Simulation summary

## 4H-SiC, B atom occupying a Si lattice site complexed with a S atom occupying a C lattice site, 4H polytype, charge 0, spin 1/2, on the hexagonal site of C and the hexagonal site of Si, about Cs symmetry, nucleus: C with 4 Si at 1.89 Å, 3.57 Å from the atom with the most spin, mean of 2 alike
PBEsol on HSE06 geometries results
remark: the cell is far too small for this state; sensitive to the k-mesh
isotropic ¹³C hyperfine coupling a: 32.2 MHz
axial ¹³C hyperfine coupling b (A∥ = a + 2b): -0.15 MHz
net spin on the atom (in its Voronoi cell): 0.007 electrons

## Sn(NMe2)4 adsorbed on α-cristobalite SiO2(101) with 4.9 F per nm², coverage 0.61 per nm², intact
RPBE-D3//r2SCAN+rVV10 results
remark: not checked against measurements
adsorption energy (negative if bound): -0.56 eV

## rock-salt Zn0.67Mg0.33O doped with 16.7 at.% Ca (cation basis), fully relaxed Zn24Mg16Ca8O48 supercell, one special quasi-random structure
r2SCAN+rVV10 results
remark: not checked against measurements
lattice constant a: 4.334 Å

## CH3CH2OH* → CH2CH2OH* + H* on Mo(110) precovered with 1.8 CH2CHCHCH2/nm², cell cross-section 1.12 nm^2
harmonic transition-state theory on rev-vdW-DF2 results
remark: this method missed its lab check on clean surfaces' barriers; the layer has a lower arrangement that the search missed; any barrier to entering the layer is left out
log10 of the reaction probability per collision from the gas (300 °C, if the layer doesn't block it): -3.2

## amorphous indium zinc oxide with an atomic In:Zn ratio of 1:2, O atom (bonded to 1 In and 3 Zn; 2.78 Å from the defect) at interstitial H (charge -1; as H on metal; nearest metals In at 1.8 Å, Zn at 1.9 Å, Zn at 2.1 Å, In at 2.9 Å and In at 2.9 Å)
r2SCAN results
remark: such values missed their lab check; a learned potential made the glass; usually not the lowest form at this charge
quadrupole coupling C_Q of ¹⁷O: 4.53 MHz
field-gradient asymmetry η: 0.40

## Cr at the Σ13 (31-40)[0001] symmetric tilt grain boundary in hcp Ru, substituting on the most compressed Ru site, one solute atom per 0.83 nm²
r2SCAN results
remark: this method missed its lab check
segregation energy from a substitutional site in bulk Ru (negative if bound): -0.33 eV

## alpha-Ge, interstitial vanadium, at the measured lattice, charge +1, spin 2, about Td symmetry, nucleus: Ge with 4 Ge at 2.43 to 2.45 Å, 5.01 Å from the atom with the most spin, mean of 4 alike
HSE06 results
remark: a mean over unlike nuclei or directions
net spin on the atom (in its Voronoi cell): 0.005 electrons
net s spin on the atom (in its PAW sphere): 0.004 electrons
net p spin on the atom (in its PAW sphere): -0.003 electrons
net d spin on the atom (in its PAW sphere): 0.001 electrons

## the second transition state in the aqueous oxidation of the Ge-Si bond of Ge(SiH3)(OH)F-SiH3 (a cluster model of SiGe) by H2O2, 3 further explicit waters, etchant at 1 mol/L, multistep oxidation; at this point: Ge-Si breaks and 2 H transfers
ωB97M-V/SMD//B3LYP-D4 results
Ge-Si Wiberg bond order (bond to the leaving group): 0.52
intrinsic atomic orbital charge on the central Ge: 0.64 e
intrinsic atomic orbital charge on the leaving Si: 0.78 e